DFT results

We ran DFT-r2SCAN on ordered LaSe0.25S0.75 (Pm-3m, No. 221) and found that its density is 5.769 g/cm³, its mean distance to the nearest neighbour is 2.974 Å, its lattice constant a is 5.947 Å, its mean distance from S to its 6 nearest neighbours is 2.974 Å and its mean distance from Se to its 6 nearest neighbours is 2.974 Å.
We ran DFT-HSE06 on Al2In4PAs5 (P1, No. 1) and found that its density is 4.908 g/cm³, its mean distance to the nearest neighbour is 2.485 Å, its lattice constant a is 7.223 Å, its lattice constant b is 7.234 Å, its lattice constant c is 8.029 Å and its mean distance from In to its 4 nearest neighbours is 2.618 Å.
When GaAlIn4P3Sb3 (Pmm2) is calculated with DFT-r2SCAN, the density is 5.004 g/cm³, the mean distance to the nearest neighbour is 2.540 Å, the lattice constant a is 4.289 Å, the lattice constant b is 12.99 Å, the lattice constant c is 6.043 Å and the mean distance from Al to its 4 nearest neighbours is 2.443 Å.
When SbAs3 (Fdd2) is calculated with r2SCAN+D3(BJ), the density is 6.105 g/cm³, the mean distance to the nearest neighbour is 2.524 Å, the lattice constant a is 7.673 Å, the lattice constant b is 11.29 Å, the lattice constant c is 8.705 Å and the mean distance from Sb to its 6 nearest neighbours is 2.912 Å.
We ran DFT-r2SCAN on ordered V6Al0.5Ga0.5N (R-3, No. 148) and found that its density is 6.048 g/cm³, its mean distance to the nearest neighbour is 2.059 Å, its lattice constant a is 7.253 Å, its lattice constant c is 13.31 Å, its mean distance from Ga to its 12 nearest neighbours is 2.661 Å and its mean distance from Al to its 12 nearest neighbours is 2.716 Å.
We ran DFT-r2SCAN on Hf10NiPd (C2/m) and found that its density is 13.21 g/cm³, its mean distance to the nearest neighbour is 2.829 Å, its lattice constant a is 9.797 Å, its lattice constant b is 6.557 Å, its lattice constant c is 8.009 Å and its β of the conventional cell is 107.7 °.
When NiSn4 (Ccce) is calculated with DFT-r2SCAN, the density is 7.780 g/cm³, the mean distance to the nearest neighbour is 2.709 Å, the lattice constant a is 6.274 Å, the lattice constant b is 11.56 Å, the lattice constant c is 6.280 Å and the mean distance from Ni to its 8 nearest neighbours is 2.714 Å.
When ordered Sr0.5Ca0.5HfSb2 (P2/m, No. 10) is calculated with DFT-r2SCAN, the density is 6.936 g/cm³, the mean distance to the nearest neighbour is 3.002 Å, the mean distance from Ca to its 6 nearest neighbours is 3.216 Å and the mean distance from Sr to its 6 nearest neighbours is 3.248 Å.
We ran DFT-PBEsol on Co4FePtNi12 (P-1, No. 2) and found that its density is 10.22 g/cm³, its mean distance to the nearest neighbour is 2.430 Å, its lattice constant a is 4.300 Å, its lattice constant b is 6.551 Å, its lattice constant c is 7.421 Å and its mean distance from Fe to its 12 nearest neighbours is 2.473 Å.
We ran DFT-PBEsol on Ba2SnTeS6 (Pmn2_1, No. 31) and found that its density is 4.651 g/cm³, its mean distance to the nearest neighbour is 2.650 Å, its lattice constant a is 6.887 Å, its lattice constant b is 6.514 Å, its lattice constant c is 11.36 Å and its mean distance from Te to its 3 nearest neighbours is 2.543 Å.
We ran DFT-r2SCAN on PtPdNi2Si2Ge2 (Pm, No. 6) and found that its density is 9.103 g/cm³, its mean distance to the nearest neighbour is 2.356 Å, its lattice constant a is 5.435 Å, its lattice constant b is 3.489 Å, its lattice constant c is 5.967 Å and its β of the conventional cell is 90.12 °.
We ran DFT-HSE06 on Ca2MgTeS2 (Immm, No. 71) and found that its density is 3.405 g/cm³, its mean distance to the nearest neighbour is 2.818 Å, its lattice constant a is 4.094 Å, its lattice constant b is 5.749 Å, its lattice constant c is 12.27 Å and its mean distance from S to its 6 nearest neighbours is 2.840 Å.
When Li2IrBr6 (R-3, No. 148) is calculated with r2SCAN+D3(BJ), the density is 5.259 g/cm³, the mean distance to the nearest neighbour is 2.523 Å, the lattice constant a is 6.495 Å, the lattice constant c is 17.78 Å and the mean distance from Br to its 3 nearest neighbours is 2.601 Å.
When BeHg2S3 (Cmc21) is calculated with DFT-r2SCAN, the density is 6.558 g/cm³, the mean distance to the nearest neighbour is 2.262 Å, the lattice constant a is 11.76 Å, the lattice constant b is 6.820 Å, the lattice constant c is 6.392 Å and the mean distance from Be to its 4 nearest neighbours is 2.128 Å.
We ran DFT-r2SCAN on InGaAl6As6BiSb (Cm) and found that its density is 4.609 g/cm³, its mean distance to the nearest neighbour is 2.503 Å, its lattice constant a is 28.25 Å, its lattice constant b is 4.141 Å, its lattice constant c is 7.173 Å and its β of the conventional cell is 104.7 °.
When Nb4CoPtAl6 (P-3m1, No. 164) is calculated with DFT-r2SCAN, the density is 7.214 g/cm³, the mean distance to the nearest neighbour is 2.562 Å, the lattice constant a is 5.155 Å, the lattice constant c is 7.876 Å, the mean distance from Co to its 6 nearest neighbours is 2.422 Å and the mean distance from Pt to its 6 nearest neighbours is 2.536 Å.